Calculated properties

Cu replacing Ni at the coincidence-site interface joining the (110) face of NiAl to the N-terminated (000-1) face of wurtzite AlN, one solute per 0.93 nm² of interface, lattice-matched at 8:11 surface cells with a 12.4° twist, mismatch strain of 3.7% and -2.7% taken up by AlN by r²SCAN (remark: not checked against measurements; an idealized interface, with no sites tried inside the AlN; the conductor would break within itself first) -> substitutional-solute segregation energy to the NiAl fracture surface from bulk NiAl (negative for favorable segregation) -0.64 eV
initially clean Ir(111) after adsorption of 23.6 O atoms per nm², reaction H2O(g) → O(surface) + H2(g), 0.76 nm² slab cell by r2SCAN+rVV10 (remark: this method missed its lab check; a rebuilt layer, which a real surface needn't reach; r2SCAN+rVV10's magnetism here may be an artefact) -> integral reaction energy at this coverage, averaged from zero coverage 1.31 eV
rhodium aluminide (space group Pm-3m), vacancy-mediated migration of Sn, Al-site substitutional–vacancy pair, vacancy also on the Al site by RPBE on r2SCAN geometries (remark: not checked against measurements) -> impurity–vacancy binding energy (positive if attractive) 0.40 eV
amorphous Ga2O3, Ga atom (bonded to 4 O and 1 H; to 5 O without the defect; 2.08 Å from the defect) at an O vacancy holding one H (charge +1; as H on metal; the missing O was bonded to 3 Ga; nearest metals Ga at 1.9 Å, Ga at 2.1 Å, Ga at 2.1 Å, Ga at 3.0 Å and Ga at 3.2 Å) by LAK on r2SCAN geometries (remark: such values missed their lab check; a learned potential made the glass) -> ⁷¹Ga quadrupole coupling constant (C_Q) -19.6 MHz
reactant complex of the gas-phase ligand exchange MoO2(acac)2 + SiH2I2 → MoO2(acac)I + SiH2IOC(CH3)(CHC(CH3)(O)), singlet; acac: acetylacetonate by r2SCAN-D4//ωB97X-D3(BJ) (remark: not checked against measurements) -> relative enthalpy at 298 K (vs. separated reactants) -25.1 kJ mol⁻¹
V_O near the GeO2/Ge(111) interface, within a-GeO2, 2.3 Å beyond interface 1, first shell of 2 Ge by HSE (remark: one site in one model; one charge is only metastable; this method missed its lab check; includes rebonding) -> mass-weighted atomic displacement on charge capture or emission, ΔQ (+2/0) 17.5 amu^½ Å
HF-exposed β-Si3N4(0001) with 6.0 OH/nm² and 6.0 NH/nm², after 4.0 HF/nm² had adsorbed, 1.50 nm² slab cell by HSE06//r2SCAN+rVV10 (remark: a rebuilt layer, which a real surface needn't reach; the starting surface has a lower form) -> surface-modification-induced change in vacuum level relative to the electrostatic potential at the slab center -0.76 eV
a single Ga adatom on bare MgO(100) by GGA-PBEsol (remark: the same calculation in r2SCAN+rVV10 missed its lab check on metal adatoms) -> adsorption energy relative to the free atom (negative = bound) -0.980 eV